With DFT (r2SCAN), we obtain for an excess boron atom in a-Ti60Ni40 (in one cell, at the most stable site, with nearby atoms Ni 2.17, Ti 2.33, Ti 2.34, Ti 2.38, Ti 2.43, Ti 2.43, Ti 2.43, Ti 2.47, Ti 2.97 Å away, without zero-point energy) (remark: not checked against measurements; a site's energy may be too low, if the glass itself settled; a most stable site has a host atom moved to another place, and a lower one may have been missed; a learned potential made the glass) a heat of solution per atom at the most favorable site, relative to α-rhombohedral B of -1.24 eV.
With RPBE on rescaled r2SCAN geometries, we obtain for an extra O atom in amorphous Cu50Ta50 (mean over cells, without zero-point energy) (remark: not checked against measurements; the glass itself settled at a site, which makes this unsure; a most stable site has a host atom moved to another place, and a lower one may have been missed; a learned potential made the glass) an incorporation energy per atom at the most stable site (triplet O2 gas reference) of -3.45 eV.
Calculations on an excess boron atom in a-TiSi (in one cell, at the most stable site, with nearby atoms Si 2.00, Si 2.04, Si 2.04, Ti 2.34, Ti 2.47, Ti 2.49, Ti 2.54, Ti 2.60, Ti 2.74 Å away, without zero-point energy) with DFT (r2SCAN) (remark: not checked against measurements; a learned potential made the glass) yield a heat of solution per atom at the most favorable site, relative to α-rhombohedral B of -0.68 eV.
Calculations on an extra Cl atom in amorphous Ti35Si22N43 (in one cell, at the most stable site, with nearby atoms Ti 2.45, Ti 2.55, Ti 2.61, Ti 2.70 Å away, without zero-point energy) with PBEsol on rescaled r2SCAN geometries (remark: not checked against measurements; a site's energy may be too low, if the glass itself settled; a most stable site has a host atom moved to another place, and a lower one may have been missed; a learned potential made the glass) yield an energy of solution per solute atom at the most favorable site with respect to gas-phase Cl2 of -1.25 eV.
With DFT (r2SCAN), we obtain for an excess helium atom in a-TiN (in one cell, at the most stable site, with nearby atoms Ti 2.08, N 2.34, N 2.36, Ti 2.40, Ti 2.53 Å away, without zero-point energy) (remark: not checked against measurements; a learned potential made the glass) a lowest solution energy per atom vs. He gas of 1.16 eV.
Calculations on an extra O atom in amorphous W39Si23N38 (in one cell, at the most stable site, with nearby atoms Si 1.61, Si 1.62, N 2.50 Å away, without zero-point energy) with PBEsol on rescaled r2SCAN geometries (remark: not checked against measurements; a site's energy may be too low, if the glass itself settled; a cell of the glass isn't fully settled; a most stable site has a host atom moved to another place, and a lower one may have been missed; a learned potential made the glass) yield an incorporation energy per atom at the most stable site (triplet O2 gas reference) of -3.52 eV.
Calculations on an extra Ar atom in amorphous Ta36Si14N50 (mean over cells, without zero-point energy) with RPBE on rescaled r2SCAN geometries (remark: not checked against measurements; the glass itself settled at a site, which makes this unsure; a most stable site has a host atom moved to another place, and a lower one may have been missed; a learned potential made the glass) yield a lowest solution energy per atom vs. Ar gas of 3.16 eV.
Calculations on an excess carbon atom in a-Ta50C25N25 (single-cell result, most stable binding site, local environment Ta 2.07, 2.28, 2.31, 2.35, 2.44 Å, without zero-point energy) with RPBE on rescaled r2SCAN geometries (remark: not checked against measurements; a most stable site has a host atom moved to another place, and a lower one may have been missed; a learned potential made the glass) yield a heat of solution per atom at the most favorable site, relative to diamond of -0.09 eV.
With PBEsol on rescaled r2SCAN geometries, we obtain for an excess hydrogen atom in a-Ru37Ta37N26 (one model cell, minimum-energy site, neighbouring Ru (1.74, 1.75 Å) and Ta (2.17 Å), no ZPE) (remark: not checked against measurements; a learned potential made the glass) an energy of solution per solute atom at the most favorable site with respect to gas-phase H2 of -0.33 eV.
With PBEsol on rescaled r2SCAN geometries, we obtain for an extra B atom in amorphous TiN (mean over cells, without zero-point energy) (remark: not checked against measurements; the glass itself settled at a site, which makes this unsure; a most stable site has a host atom moved to another place, and a lower one may have been missed; a learned potential made the glass) a heat of solution per atom at the most favorable site, relative to α-rhombohedral B of -0.33 eV.
Calculations on an excess oxygen atom in a-WN (one simulated sample, most stable site, local environment of W at 2.05, 2.05, 2.15 and 2.21 Å, neglecting zero-point motion) with PBEsol on rescaled r2SCAN geometries (remark: not checked against measurements; a learned potential made the glass) yield an incorporation energy per atom at the most stable site (triplet O2 gas reference) of -2.64 eV.
With PBEsol on rescaled r2SCAN geometries, we obtain for an excess fluorine atom in a-Ru72B28 (average over simulation cells, zero-point energy not included) (remark: not checked against measurements; a most stable site has a host atom moved to another place, and a lower one may have been missed; a site's energy may be too low, if the glass itself settled; a learned potential made the glass) an energy of solution per solute atom at the most favorable site with respect to gas-phase F2 of -0.38 eV.